Relaxed structures from a DFT study of an O vacancy near the interface of Al2O3 on 4H-SiC(0001)

They can include metastable forms and reference structures, such as a clean host or a free molecule. Learned potentials proposed many of the starting structures, and made any amorphous part.

A reaction's end (Al50C75H5O80Si75, charge +1), relaxed in r2SCAN:
285
Lattice="11.0974 0 0 -0.4268 11.0892 0 0.2194 0.2714 24.2736" pbc="T T T"
C 8.166 0.776 0.123
C 10.313 3.055 0.214
C 7.303 3.724 0.213
C 4.271 4.415 0.173
C 6.475 6.633 0.225
C 0.428 8.182 0.211
C 5.577 9.606 0.178
C 0.046 0.065 0.293
C 5.163 1.492 0.309
C 3.419 7.485 0.265
C 8.669 8.891 0.253
C 2.577 10.45 0.284
C 2.203 2.312 0.374
C 1.281 5.21 0.376
C 9.447 5.954 0.424
Si 6.473 0.242 0.803
Si 8.593 2.497 0.791
Si 5.596 3.245 0.838
Si 4.729 6.164 0.76
Si 6.881 8.377 0.788
Si 0.446 1.816 0.878
Si 7.718 5.425 0.903
Si 1.694 6.989 0.863
Si 3.913 9.179 0.893
Si 0.861 9.872 0.884
Si 8.987 10.658 0.853
Si 3.48 1.046 0.979
Si 2.627 4.029 1
Si 10.692 4.714 1.049
Si 9.901 7.673 0.985
C 6.455 0.268 2.724
C 8.585 2.493 2.724
C 5.589 3.239 2.747
C 4.723 6.195 2.703
C 6.892 8.41 2.712
C 3.46 1.029 2.823
C 0.477 1.775 2.774
C 2.606 3.996 2.846
C 7.718 5.442 2.789
C 1.738 6.938 2.771
C 9.865 7.678 2.838
C 3.877 9.172 2.77
C 0.899 9.896 2.774
C 9.006 10.638 2.752
C 10.703 4.711 2.88
Si 1.742 0.529 3.411
Si 9.853 1.273 3.389
Si 6.877 1.998 3.364
Si 3.901 2.759 3.431
Si 8.981 4.204 3.43
Si 6.004 4.965 3.386
Si 3.035 5.73 3.411
Si 8.145 7.174 3.405
Si 5.172 7.915 3.355
Si 2.172 8.661 3.404
Si 10.283 9.412 3.413
Si 7.3 10.132 3.375
Si 4.33 10.879 3.407
Si 0.897 3.482 3.455
Si 0.045 6.45 3.453
C 1.745 0.524 5.301
C 9.852 1.268 5.291
C 6.865 1.995 5.279
C 3.89 2.744 5.316
C 0.9 3.479 5.331
C 8.99 4.211 5.319
C 6.006 4.96 5.289
C 3.032 5.71 5.307
C 0.041 6.442 5.328
C 8.142 7.177 5.3
C 5.162 7.911 5.272
C 2.172 8.656 5.297
C 10.28 9.408 5.302
C 7.291 10.128 5.281
C 4.31 10.871 5.297
Si 6.44 0.269 5.914
Si 3.456 1.015 5.92
Si 0.463 1.75 5.923
Si 8.562 2.486 5.926
Si 5.597 3.235 5.924
Si 2.612 3.98 5.932
Si 10.705 4.712 5.933
Si 7.713 5.452 5.923
Si 4.738 6.19 5.927
Si 1.748 6.933 5.932
Si 9.85 7.679 5.922
Si 6.861 8.405 5.919
Si 3.883 9.142 5.914
Si 0.892 9.886 5.92
Si 8.992 10.632 5.916
C 6.422 0.258 7.809
C 3.451 1.013 7.809
C 0.463 1.744 7.804
C 8.555 2.482 7.822
C 5.6 3.233 7.822
C 2.612 3.971 7.821
C 10.706 4.709 7.813
C 7.722 5.455 7.81
C 4.739 6.179 7.828
C 1.743 6.92 7.815
C 9.848 7.679 7.803
C 6.854 8.399 7.815
C 3.871 9.134 7.813
C 0.889 9.875 7.807
C 8.984 10.629 7.807
Si 8.111 0.75 8.447
Si 5.162 1.507 8.438
Si 2.169 2.248 8.425
Si 10.274 2.977 8.414
Si 1.322 5.193 8.436
Si 9.428 5.959 8.436
Si 3.449 7.402 8.44
Si 0.459 8.147 8.44
Si 8.56 8.901 8.44
Si 2.591 10.377 8.43
Si 10.702 11.104 8.422
Si 7.299 3.747 8.46
Si 4.321 4.45 8.471
Si 6.447 6.671 8.467
Si 5.574 9.62 8.458
C 5.147 1.511 10.327
C 2.159 2.254 10.331
C 10.266 2.97 10.29
C 1.327 5.172 10.331
C 9.453 5.979 10.311
C 3.43 7.374 10.336
C 0.467 8.135 10.341
C 8.55 8.909 10.325
C 2.582 10.385 10.337
C 10.697 11.092 10.31
C 8.068 0.74 10.362
C 7.318 3.764 10.378
C 4.326 4.424 10.403
C 6.455 6.657 10.369
C 5.543 9.592 10.376
Si 8.562 2.474 10.844
Si 3.433 1.043 10.9
Si 0.443 1.738 10.882
Si 10.701 4.711 10.911
Si 1.724 6.875 10.948
Si 3.819 9.085 10.911
Si 0.875 9.859 10.932
Si 8.968 10.63 10.912
Si 6.328 0.224 11.015
Si 5.643 3.2 11.01
Si 2.595 3.962 10.952
Si 7.798 5.506 11.037
Si 4.747 6.171 10.97
Si 9.845 7.703 10.964
Si 6.855 8.382 11.005
H 0.443 1.716 12.364
O 8.567 2.417 12.504
O 10.696 4.718 12.503
H 4.691 6.181 12.465
O 5.939 0.152 12.643
O 3.441 1.1 12.593
O 2.613 3.955 12.649
O 1.782 6.821 12.624
O 9.754 7.918 12.623
O 6.908 8.269 12.608
O 3.567 9.111 12.579
O 0.852 9.687 12.589
O 9.071 10.748 12.55
O 5.808 3.047 12.663
O 8.094 5.675 12.678
Al 3.941 10.712 13.301
Al 8.144 7.493 13.579
Al 1.973 8.426 13.636
Al 9.571 1.146 13.697
Al 7.224 2.633 13.662
Al 9.454 4.391 13.669
Al 10.164 9.519 13.66
Al 3.341 2.692 13.794
Al 2.479 5.433 13.927
H 5.321 1.455 13.96
O 10.254 2.765 14.171
O 10.485 11.238 14.386
O 7.884 1.123 14.53
O 7.861 3.937 14.613
O 8.733 8.974 14.619
O 2.78 10.258 14.622
O 1.989 1.822 14.736
O 4.729 1.808 14.655
O 2.836 7.089 14.72
O 3.773 4.304 14.761
O 0.519 8.918 14.796
Al 1.071 11.048 14.875
O 1.193 4.611 14.993
O 9.789 5.51 15.036
Al 0.609 2.892 15.087
O 7.574 6.93 15.236
Al 6.628 11.191 15.732
Al 7.939 5.284 15.759
Al 0.129 5.603 16.036
Al 3.962 9.686 16.115
Al 8.162 8.471 16.23
Al 4.792 1.365 16.378
Al 4.407 4.431 16.41
Al 2.858 7.229 16.486
Al 0.394 8.694 16.636
O 0.616 10.794 16.627
O 10.969 2.441 16.655
O 6.221 4.459 16.718
O 0.994 6.981 16.65
O 6.468 1.528 16.831
O 4.555 7.998 16.834
O 2.363 8.963 16.83
O 7.419 10.103 16.888
O 4.064 2.802 17.147
O 3.493 11.152 17.102
O 9.721 8.517 17.154
O 8.91 5.13 17.302
O 3.244 5.577 17.264
Al 0.251 1.03 17.642
Al 6.885 3.061 17.694
O 0.347 4.775 17.669
O 7.311 7.495 17.717
Al 10.058 3.626 17.787
Al 1.937 10.487 17.879
O 8.551 2.711 18.139
Al 5.643 7.796 18.227
O 1.879 1.16 18.408
Al 1.898 5.216 18.442
Al 8.665 6.543 18.372
Al 3.311 2.17 18.622
O 0.603 9.119 18.596
O 9.673 11.244 18.562
Al 7.133 10.345 18.676
O 5.549 9.518 18.869
Al 9.912 9.141 18.996
O 10.694 2.592 19.201
O 2.402 3.608 19.223
O 6.167 3.507 19.35
Al 9.153 1.486 19.414
O 9.848 7.287 19.432
O 2.685 10.054 19.392
O 7.382 0.846 19.533
O 4.637 1.215 19.469
O 5.373 6.488 19.531
O 8.184 9.323 19.608
O 8.154 5.538 19.749
O 1.696 6.479 19.698
Al 4.315 10.488 19.687
Al 1.792 8.445 19.837
Al 6.491 5.155 19.961
Al 1.044 2.853 20.126
Al 5.941 2.078 20.447
O 3.411 8.167 20.58
Al 9.445 6.306 20.928
O 10.211 9.734 20.924
O 1.53 1.38 21.052
Al 4.424 6.917 21.087
O 9.628 1.201 21.205
O 0.668 4.2 21.174
Al 1.505 5.829 21.444
Al 8.526 9.199 21.404
O 4.527 10.352 21.447
Al 11.16 0.284 21.49
O 1.37 9.073 21.523
O 4.427 2.571 21.593
O 3.421 5.484 21.602
O 11.023 6.847 21.75
O 8.283 7.409 21.703
O 7.214 2.355 21.784
O 6.46 5.164 21.786
O 5.739 7.901 21.864
O 9.249 4.698 22.009
Al 3.032 9.339 22.039
O 7.283 10.381 21.961
Al 3.002 1.44 22.131
Al 8.269 0.959 22.387
Al 7.662 3.967 22.525
Al 0.005 8.519 22.548
Al 5.771 9.619 22.488
Al 3.933 4.07 22.615
Al 6.893 6.801 22.575
Al 10.839 4.199 22.731
O 2.75 10.953 23.032
O 0.381 0.33 23.142
O 3.507 8.015 23.103
O 9.375 9.145 23.108
O 2.606 2.814 23.173
O 1.229 5.242 23.219
H 5.36 1.754 23.489
H 9.716 6.273 23.61

A reaction's end (Al50C75H5O80Si75, charge +1), relaxed in r2SCAN:
285
Lattice="11.0974 0 0 -0.4268 11.0892 0 0.2194 0.2714 24.2736" pbc="T T T"
C 8.172 0.783 0.117
C 10.315 3.062 0.217
C 7.306 3.732 0.216
C 4.274 4.424 0.174
C 6.477 6.644 0.226
C 0.431 8.193 0.203
C 8.671 8.901 0.242
C 5.577 9.616 0.174
C 0.051 0.073 0.29
C 5.165 1.502 0.312
C 3.418 7.493 0.275
C 2.583 10.459 0.294
C 2.208 2.319 0.369
C 1.28 5.218 0.368
C 9.448 5.964 0.425
Si 6.477 0.252 0.799
Si 8.595 2.505 0.791
Si 5.598 3.255 0.841
Si 4.73 6.173 0.763
Si 6.883 8.388 0.785
Si 8.991 10.666 0.849
Si 0.45 1.823 0.876
Si 7.719 5.434 0.904
Si 1.692 6.997 0.864
Si 3.915 9.188 0.899
Si 0.864 9.881 0.885
Si 3.483 1.056 0.984
Si 2.628 4.038 0.995
Si 10.692 4.724 1.048
Si 9.902 7.685 0.979
C 6.455 0.28 2.722
C 8.584 2.505 2.726
C 4.721 6.207 2.705
C 6.892 8.422 2.711
C 3.458 1.042 2.827
C 0.476 1.786 2.775
C 5.588 3.252 2.75
C 2.602 4.008 2.844
C 7.717 5.454 2.791
C 1.733 6.949 2.773
C 9.864 7.69 2.837
C 3.877 9.184 2.775
C 0.898 9.907 2.777
C 9.007 10.649 2.751
C 10.701 4.724 2.88
Si 1.74 0.541 3.414
Si 9.852 1.285 3.389
Si 6.876 2.011 3.364
Si 3.897 2.773 3.433
Si 8.979 4.217 3.432
Si 6.002 4.978 3.388
Si 3.03 5.742 3.412
Si 8.144 7.186 3.405
Si 5.171 7.928 3.356
Si 2.171 8.672 3.407
Si 10.281 9.423 3.414
Si 7.3 10.145 3.373
Si 4.329 10.892 3.408
Si 0.894 3.495 3.456
Si 0.043 6.461 3.457
C 1.739 0.537 5.305
C 9.847 1.282 5.294
C 6.861 2.012 5.278
C 3.882 2.761 5.318
C 0.892 3.494 5.335
C 8.986 4.227 5.323
C 6 4.977 5.293
C 3.024 5.726 5.31
C 0.036 6.455 5.337
C 8.138 7.19 5.303
C 5.159 7.927 5.272
C 2.169 8.668 5.302
C 10.276 9.42 5.304
C 7.289 10.143 5.279
C 4.307 10.887 5.299
Si 6.439 0.285 5.912
Si 3.45 1.03 5.921
Si 0.458 1.766 5.929
Si 8.557 2.503 5.928
Si 5.591 3.252 5.922
Si 2.602 3.997 5.937
Si 10.699 4.726 5.945
Si 7.707 5.466 5.929
Si 4.73 6.209 5.928
Si 1.743 6.948 5.945
Si 9.845 7.692 5.928
Si 6.859 8.422 5.918
Si 3.88 9.158 5.915
Si 0.887 9.898 5.924
Si 8.99 10.645 5.916
C 6.424 0.279 7.804
C 3.443 1.03 7.809
C 0.455 1.763 7.813
C 8.547 2.503 7.825
C 5.587 3.252 7.817
C 2.598 3.992 7.826
C 10.695 4.725 7.833
C 7.711 5.468 7.822
C 4.725 6.204 7.827
C 1.735 6.937 7.836
C 9.84 7.692 7.812
C 6.85 8.419 7.814
C 3.868 9.155 7.813
C 0.883 9.885 7.812
C 8.983 10.642 7.809
Si 8.117 0.772 8.441
Si 5.157 1.524 8.428
Si 2.164 2.268 8.431
Si 10.26 2.991 8.432
Si 8.554 8.915 8.444
Si 2.586 10.392 8.432
Si 10.701 11.118 8.422
Si 7.281 3.756 8.468
Si 4.308 4.474 8.461
Si 1.31 5.209 8.463
Si 9.415 5.976 8.451
Si 6.433 6.694 8.461
Si 3.442 7.433 8.457
Si 0.445 8.161 8.456
Si 5.571 9.644 8.453
C 8.091 0.763 10.35
C 5.149 1.526 10.309
C 2.16 2.274 10.339
C 10.245 2.979 10.316
C 9.424 5.994 10.334
C 8.542 8.922 10.338
C 2.577 10.402 10.333
C 10.702 11.104 10.308
C 7.281 3.768 10.402
C 4.305 4.46 10.375
C 1.306 5.19 10.373
C 6.434 6.687 10.357
C 3.427 7.426 10.362
C 0.445 8.147 10.368
C 5.55 9.63 10.366
Si 3.439 1.05 10.891
Si 0.445 1.75 10.882
Si 8.535 2.489 10.894
Si 10.667 4.72 10.941
Si 0.881 9.872 10.937
Si 8.98 10.643 10.899
Si 6.372 0.26 10.977
Si 5.583 3.225 11.002
Si 2.595 3.983 10.973
Si 7.748 5.511 11.017
Si 4.729 6.199 10.963
Si 1.724 6.902 10.972
Si 9.821 7.715 10.995
Si 6.834 8.41 10.998
Si 3.838 9.151 10.955
H 0.459 1.698 12.36
O 10.555 4.694 12.525
H 4.693 6.185 12.46
O 9.107 10.733 12.542
O 6.147 0.261 12.623
O 3.516 1.131 12.565
O 8.466 2.424 12.566
O 1.814 6.863 12.639
O 6.87 8.293 12.616
O 3.678 9.276 12.613
O 0.868 9.682 12.594
O 5.567 3.07 12.682
O 2.725 3.979 12.659
O 7.95 5.676 12.661
O 9.669 7.93 12.696
Al 4.119 10.963 13.41
Al 8.053 7.331 13.471
Al 2.017 8.468 13.64
Al 9.644 1.125 13.668
Al 3.793 2.722 13.693
Al 9.362 4.119 13.669
Al 10.207 9.52 13.663
Al 6.932 2.307 13.762
Al 2.589 5.407 13.928
O 10.362 2.673 14.13
O 10.564 11.201 14.366
O 8.017 0.961 14.525
O 5.004 1.547 14.607
O 7.745 3.748 14.6
O 2.836 10.237 14.628
O 2.133 1.825 14.711
O 2.922 7.091 14.712
O 8.477 9.25 14.699
O 3.943 4.303 14.758
O 0.472 8.799 14.773
Al 1.174 11.165 14.864
Al 0.743 2.879 15.031
O 1.283 4.611 14.966
O 9.775 5.232 15.049
H 5.422 10.047 15.039
O 7.752 6.872 15.198
Al 7.253 10.495 15.173
Al 7.958 5.136 15.741
Al 0.142 5.528 15.992
Al 3.901 9.543 16.057
Al 8.169 8.322 16.297
Al 4.958 1.404 16.37
Al 4.485 4.416 16.435
Al 2.857 7.155 16.475
O 11.05 2.421 16.6
O 1.002 6.921 16.611
Al 0.421 8.652 16.616
O 0.698 10.791 16.589
O 6.291 4.5 16.761
O 4.585 7.976 16.806
O 2.361 8.902 16.801
O 7.313 9.933 16.848
O 6.528 1.588 16.973
O 3.72 11.048 16.988
O 4.092 2.795 17.125
O 9.745 8.483 17.099
O 8.936 5.073 17.308
O 3.281 5.55 17.268
Al 0.331 1.041 17.653
Al 6.958 3.066 17.743
O 0.388 4.738 17.654
O 7.318 7.388 17.706
Al 10.13 3.571 17.758
Al 2.046 10.495 17.792
O 8.629 2.73 18.24
Al 5.662 7.78 18.228
O 2.013 1.123 18.339
Al 1.923 5.189 18.438
Al 8.67 6.447 18.39
O 9.71 11.2 18.499
Al 3.382 2.188 18.618
O 0.602 9.083 18.566
Al 7.103 10.365 18.602
O 5.563 9.479 18.887
Al 9.912 9.14 18.954
O 10.835 2.469 19.125
O 2.445 3.596 19.238
O 2.738 9.99 19.3
Al 9.202 1.432 19.401
O 6.177 3.511 19.375
O 9.829 7.272 19.41
O 4.662 1.194 19.473
O 5.37 6.49 19.541
O 8.177 9.339 19.545
O 7.414 0.824 19.551
O 1.704 6.458 19.681
Al 4.337 10.473 19.674
O 8.153 5.505 19.784
Al 1.784 8.455 19.818
Al 6.483 5.151 19.982
Al 1.093 2.838 20.143
Al 5.992 2.054 20.432
O 3.364 8.143 20.622
Al 9.451 6.316 20.931
O 10.197 9.725 20.899
O 1.58 1.352 21.039
Al 4.417 6.917 21.096
O 9.672 1.191 21.188
O 0.661 4.187 21.163
Al 1.513 5.825 21.429
Al 8.512 9.207 21.357
O 4.511 10.34 21.439
Al 11.202 0.255 21.48
O 1.355 9.157 21.501
O 4.458 2.562 21.597
O 3.426 5.472 21.601
O -0.055 6.871 21.726
O 8.275 7.421 21.683
O 7.247 2.356 21.783
O 6.456 5.17 21.805
O 5.729 7.906 21.87
O 7.284 10.386 21.948
O 9.26 4.716 22.023
Al 3.045 1.433 22.131
Al 3.021 9.337 22.052
Al 8.299 0.959 22.374
Al 7.671 3.973 22.527
Al 0.003 8.539 22.533
Al 5.77 9.629 22.483
Al 3.956 4.064 22.613
Al 6.893 6.812 22.576
Al 10.845 4.195 22.732
O 2.767 10.955 23.047
O 0.384 0.337 23.139
O 3.489 8.013 23.116
O 9.371 9.152 23.093
O 2.62 2.811 23.166
O 1.224 5.247 23.209
H 5.365 1.768 23.491
H 9.716 6.28 23.611

A reaction's end (Al50C75H5O80Si75, charge +1), relaxed in r2SCAN:
285
Lattice="11.0974 0 0 -0.4268 11.0892 0 0.2194 0.2714 24.2736" pbc="T T T"
C 8.174 0.778 0.113
C 10.316 3.056 0.216
C 7.308 3.724 0.213
C 4.275 4.421 0.173
C 6.478 6.642 0.233
C 0.428 8.191 0.187
C 8.665 8.896 0.247
C 5.577 9.614 0.173
C 0.052 0.067 0.285
C 5.165 1.5 0.308
C 3.417 7.489 0.269
C 2.585 10.456 0.3
C 2.212 2.315 0.362
C 1.278 5.215 0.363
C 9.448 5.96 0.421
Si 6.477 0.25 0.797
Si 8.597 2.499 0.793
Si 5.598 3.252 0.841
Si 4.729 6.169 0.764
Si 6.882 8.386 0.792
Si 0.453 1.818 0.871
Si 7.72 5.429 0.905
Si 1.688 6.995 0.857
Si 3.915 9.184 0.9
Si 0.864 9.876 0.883
Si 8.992 10.661 0.851
Si 3.483 1.054 0.987
Si 2.628 4.035 0.99
Si 10.691 4.72 1.047
Si 9.902 7.682 0.974
C 6.452 0.279 2.72
C 8.583 2.501 2.726
C 5.585 3.25 2.749
C 4.717 6.205 2.705
C 6.888 8.42 2.714
C 3.456 1.041 2.829
C 0.475 1.783 2.771
C 2.598 4.005 2.84
C 7.714 5.45 2.79
C 1.728 6.947 2.768
C 9.862 7.687 2.834
C 3.873 9.18 2.774
C 0.894 9.904 2.775
C 9.004 10.647 2.752
C 10.698 4.72 2.879
Si 1.736 0.538 3.415
Si 9.85 1.282 3.391
Si 6.873 2.009 3.365
Si 3.893 2.772 3.434
Si 8.976 4.214 3.434
Si 5.999 4.976 3.388
Si 3.025 5.74 3.411
Si 8.141 7.184 3.405
Si 5.167 7.926 3.358
Si 2.165 8.669 3.407
Si 10.278 9.419 3.415
Si 7.297 10.143 3.375
Si 4.326 10.89 3.408
Si 0.89 3.491 3.457
Si 0.038 6.458 3.457
C 1.732 0.536 5.307
C 9.843 1.282 5.297
C 6.856 2.012 5.278
C 3.876 2.761 5.319
C 0.885 3.491 5.337
C 8.98 4.225 5.324
C 5.995 4.977 5.291
C 3.016 5.724 5.309
C 0.029 6.452 5.338
C 8.132 7.189 5.303
C 5.152 7.927 5.271
C 2.161 8.666 5.303
C 10.27 9.417 5.305
C 7.284 10.142 5.279
C 4.301 10.886 5.297
Si 6.433 0.286 5.91
Si 3.443 1.03 5.922
Si 0.451 1.765 5.937
Si 8.552 2.503 5.932
Si 5.587 3.252 5.924
Si 2.593 3.995 5.941
Si 7.701 5.465 5.933
Si 4.723 6.209 5.925
Si 1.734 6.945 5.946
Si 9.838 7.689 5.932
Si 6.852 8.421 5.918
Si 3.872 9.157 5.915
Si 0.88 9.896 5.928
Si 8.985 10.644 5.918
Si 10.691 4.723 5.951
C 6.417 0.281 7.8
C 3.434 1.029 7.808
C 0.447 1.763 7.824
C 8.54 2.504 7.83
C 5.582 3.254 7.818
C 2.585 3.99 7.831
C 10.683 4.723 7.841
C 7.702 5.469 7.826
C 4.716 6.205 7.82
C 1.723 6.934 7.837
C 9.83 7.691 7.817
C 6.84 8.421 7.813
C 3.857 9.156 7.811
C 0.873 9.886 7.816
C 8.976 10.643 7.809
Si 8.111 0.773 8.44
Si 5.148 1.525 8.424
Si 2.159 2.262 8.443
Si 10.25 2.99 8.449
Si 8.545 8.917 8.446
Si 5.56 9.648 8.447
Si 2.576 10.394 8.436
Si 10.691 11.119 8.432
Si 7.276 3.759 8.478
Si 4.296 4.477 8.454
Si 1.294 5.207 8.471
Si 9.405 5.975 8.463
Si 6.422 6.695 8.46
Si 3.43 7.43 8.45
Si 0.436 8.161 8.459
C 8.085 0.764 10.342
C 5.142 1.53 10.3
C 10.231 2.976 10.341
C 3.41 7.42 10.349
C 8.529 8.927 10.338
C 2.566 10.402 10.338
C 10.689 11.105 10.321
C 2.159 2.264 10.355
C 7.276 3.775 10.418
C 4.288 4.467 10.359
C 1.281 5.186 10.386
C 9.409 5.995 10.351
C 6.417 6.695 10.354
C 0.433 8.149 10.37
C 5.534 9.643 10.356
Si 3.447 1.041 10.921
Si 0.439 1.75 10.904
Si 8.519 2.48 10.923
Si 3.824 9.14 10.935
Si 0.869 9.873 10.944
Si 8.965 10.647 10.913
Si 6.37 0.275 10.962
Si 5.566 3.238 10.976
Si 2.583 3.982 10.966
Si 10.64 4.716 10.973
Si 7.729 5.53 11.044
Si 4.714 6.201 10.956
Si 1.708 6.901 10.973
Si 9.807 7.719 10.997
Si 6.814 8.422 10.983
H 0.46 1.703 12.383
H 4.673 6.184 12.452
O 6.178 0.308 12.62
O 3.582 1.093 12.596
O 8.419 2.36 12.595
O 5.527 3.106 12.645
O 2.707 3.978 12.648
O 10.496 4.676 12.564
O 1.793 6.86 12.639
O 6.826 8.343 12.6
O 3.678 9.226 12.59
O 0.846 9.69 12.601
O 9.074 10.737 12.56
O 7.905 5.745 12.681
O 9.657 7.943 12.689
Al 4.178 10.83 13.425
Al 8.019 7.426 13.492
Al 9.562 1.08 13.75
Al 6.839 2.26 13.731
Al 3.819 2.74 13.662
Al 9.336 4.099 13.738
Al 2.009 8.473 13.657
Al 10.197 9.509 13.665
Al 2.568 5.412 13.912
O 10.305 2.64 14.195
O 10.534 11.178 14.398
O 7.927 0.908 14.636
O 5.119 1.729 14.626
O 7.693 3.731 14.584
O 8.393 9.193 14.636
O 2.784 10.232 14.579
O 2.133 1.82 14.685
O 3.892 4.316 14.741
O 2.912 7.079 14.701
O 0.449 8.759 14.769
Al 1.173 11.16 14.823
O 1.242 4.603 14.949
Al 0.742 2.856 15.012
Al 6.946 10.325 14.998
O 9.715 5.217 15.162
O 7.698 6.893 15.2
Al 7.808 5.168 15.671
Al 4.1 9.545 15.934
Al 0.146 5.551 15.973
Al 5.026 1.467 16.346
H 7.392 1.548 16.332
Al 8.153 8.357 16.288
Al 4.429 4.441 16.409
Al 2.892 7.181 16.464
O 11.135 2.361 16.612
O 1.03 6.92 16.629
Al 0.455 8.665 16.617
O 0.758 10.759 16.574
O 6.188 4.631 16.686
O 2.448 8.928 16.743
O 4.615 7.907 16.808
O 7.269 9.951 16.806
O 6.669 1.893 16.897
O 3.861 11.068 16.929
O 4.166 2.805 17.141
O 9.747 8.497 17.06
O 8.567 4.866 17.348
O 3.229 5.538 17.254
Al 0.421 0.968 17.67
Al 7.204 3.474 17.748
O 0.265 4.776 17.662
O 7.319 7.397 17.721
Al 2.214 10.52 17.669
Al 10.221 3.427 17.766
Al 5.649 7.735 18.234
O 2.119 1.104 18.284
O 8.716 2.634 18.266
Al 1.867 5.215 18.413
Al 8.589 6.362 18.383
O 9.787 11.13 18.504
Al 3.427 2.211 18.62
O 0.602 8.993 18.551
Al 7.112 10.273 18.585
Al 9.925 9.062 18.912
O 5.569 9.429 18.91
O 10.928 2.379 19.124
O 2.431 3.602 19.2
O 2.765 9.982 19.231
O 6.253 3.547 19.334
O 9.808 7.178 19.342
O 4.733 1.188 19.427
Al 9.251 1.325 19.396
O 7.435 0.763 19.49
O 8.209 9.302 19.541
O 5.35 6.481 19.576
O 1.705 6.451 19.683
Al 4.353 10.455 19.671
O 8.117 5.475 19.818
Al 1.797 8.476 19.793
Al 6.444 5.16 20.05
Al 1.138 2.821 20.166
Al 6.098 2.029 20.332
O 3.355 8.16 20.627
Al 9.454 6.297 20.916
O 10.207 9.657 20.922
O 1.632 1.324 21.033
Al 4.395 6.936 21.133
O 9.705 1.124 21.172
O 0.667 4.17 21.162
Al 1.512 5.82 21.422
Al 8.512 9.188 21.359
O 4.506 10.347 21.437
O 1.36 9.213 21.483
Al 10.83 11.285 21.467
O 4.474 2.574 21.559
O 3.423 5.473 21.61
O 7.294 2.34 21.736
O -0.053 6.878 21.699
O 8.276 7.401 21.671
O 6.445 5.156 21.848
O 5.734 7.909 21.88
O 7.284 10.38 21.929
O 9.27 4.706 22.018
Al 3.098 1.43 22.126
Al 3.018 9.348 22.06
Al 8.331 0.939 22.37
Al 7.686 3.954 22.526
Al -0.007 8.552 22.502
Al 5.771 9.636 22.482
Al 3.973 4.06 22.606
Al 6.899 6.812 22.589
Al 10.85 4.185 22.733
O 0.37 0.322 23.132
O 3.487 8.003 23.104
O 9.35 9.139 23.099
O 2.779 10.955 23.057
O 2.642 2.801 23.16
O 1.215 5.249 23.203
H 5.369 1.768 23.486
H 9.717 6.276 23.607
